Computed values

With DFT-r2SCAN, we obtain for GaIn₃P₃As (space group Amm2, no. 38) a formation energy of -0.39 eV/atom.